Simulation summary

harmonic transition-state theory on r2SCAN+rVV10//rev-vdW-DF2 predicts that the elementary step AlClF* → AlF* + Cl* at the Al/Rh-terminated (110) surface of RhAl (remark: the same calculation in rev-vdW-DF2 missed its lab check on barriers) has a log10(k1/s⁻¹), forward step, T = 200 °C of 10.4, a log10(k1/s⁻¹), forward step, T = 300 °C of 10.8, a log10(k1/s⁻¹), forward step, T = 400 °C of 11.2 and a log10 of the backward rate constant in site⁻¹ s⁻¹ at 300 °C and unit coverages of 10.4. B2GP-PLYP-D3(BJ)//ωB97X-D3(BJ) predicts that gas-phase negative ion formation via e⁻ + SiF3(OH) → SiF2(OH) + F⁻ (remark: not checked against measurements) has a thermochemical threshold at 0 K of 3.61 eV. HSE06 ΔSCF on HSE06+D3(BJ) geometries gives a Se atom (bonded to 3 W at 2.52 to 2.56 Å; 3.0 Å from the defect's centre; 1.8 Å into the monolayer WSe2 from the interface) at a Se vacancy (charge -2; 1.6 Å into the monolayer WSe2 from the interface) in a stack of amorphous HfO2 on monolayer WSe2 (remark: atoms' shifts narrowly missed their lab check; one small model of the interface) an EB(Se 3d, with defect) − EB(Se 3d, same atom without defect) of -0.72 eV. scalar-relativistic CCSD(T) predicts that a free pair of neutral iron and bromine atoms (lowest electronic state found, classical scattering by the repulsive part of the potential, by centre-of-mass energy) (remark: not checked against measurements; less sure, as one determinant describes the pair poorly) has a transport cross-section σtr at E = 100 eV of 3.76 Å², a transport cross-section σtr at E = 300 eV of 2.36 Å² and a transport cross-section σtr at E = 1000 eV of 1.27 Å². GGA-PBEsol gives the band of the antisymmetric W-F stretch of F bonded to W (one mode per cell) at the reacting site after the step O-H* + WF6 → O-WF5* + HF on hydroxylated m-HfO2(-111) with 2.3 terminal and 2.3 bridging OH groups per nm² (1.3 nm² cell) (remark: not checked against measurements; the product may have lower forms; rough, from few k-points) an IR intensity per cell summed over both in-plane directions of 150 km/mol. harmonic transition-state theory on RPBE//rev-vdW-DF2 predicts that the elementary step CH3CH(CH3)NCCH2* → CH3C(CH3)NCCH2* + H* at the Ni/Si-terminated (111) surface of NiSi has a log10(k1/s⁻¹), forward step, T = 200 °C of 3.4, a log10(k1/s⁻¹), forward step, T = 300 °C of 5.1, a log10(k1/s⁻¹), forward step, T = 400 °C of 6.4, a log10 of the backward rate constant in site⁻¹ s⁻¹ at 300 °C and unit coverages of 7.4 and a reactive sticking coefficient at 300 °C (log10) of -3.8. transition-state theory on optB88-vdW//r2SCAN+rVV10 predicts that the reaction O-H* + Ru(dmbd)(CO)3 → O-Ru(CO)3(dmbd·H)* (Ru(dmbd)(CO)3 = tricarbonyl(2,3-dimethylbutadiene)ruthenium) on Co native oxide surface model: wurtzite CoO(0001), 5.7 OH/nm², all bridging (1.40 nm² cell, gas at 10 Pa) (remark: r2SCAN+rVV10 missed its lab check on sticking probabilities; a lower path may exist; the product can fall back, so it assumes a further step that takes 1 s; this method nearly closes the oxide's gap; with estimated vibrations) has a log10 of the net rate per site in s⁻¹ at 150 °C, ignoring competing reactions of -11.8, a log10 of the net rate per site in s⁻¹ at 250 °C, ignoring competing reactions of -10.0, a log10 of the net rate per site in s⁻¹ at 350 °C, ignoring competing reactions of -8.9 and a log10 of the net rate per site in s⁻¹ at 450 °C, ignoring competing reactions of -9.4. HSE06 on r2SCAN geometries gives an H atom (of a hydroxyl; nearest O at 0.966 and 2.33 Å; its O has Zn at 2.02 Å (which has 4 O), Zn at 2.16 Å (5 O), In at 2.31 Å (3 O)) at interstitial H (charge -1; as a hydroxyl; nearest metals Zn at 2.6 Å, Zn at 2.6 Å, In at 2.7 Å, Ga at 2.8 Å and Ga at 3.1 Å) in low-density a-InGaZnO4 model with ρ = 4.75 g·cm⁻³ (remark: such values missed their lab check, which had only other elements; a learned potential made the glass; metals trap two of the electrons, and in HSE06 such forms are almost never as stable as charge +1) a ²H quadrupole coupling constant C_Q of 0.304 MHz and a ηQ of 0.04.